{"formula": "reduced-density amorphous InGaZnO4 (ρ = 5.53 g cm⁻³)", "case": "O atom (bonded to 1 Ga and 2 Zn; 2.73 Å from the defect) at an O vacancy holding two H (charge 0; as two H on metals; the missing O was bonded to 1 Ga and 2 Zn; nearest metals Zn at 1.7 Å, Ga at 2.2 Å, Zn at 2.6 Å, Zn at 3.3 Å and Ga at 3.7 Å)", "xc": "LAK on r2SCAN geometries", "remark": "such values missed their lab check; a learned potential made the glass; includes a lasting rearrangement of the glass", "electric quadrupole coupling constant C_Q of the O-17 nucleus [MHz]": 4.26}